{"compound": "defect chalcopyrite zinc gallium sulfide", "method": "r²SCAN+D4", "calculated min. direct gap [eV]": 2.99}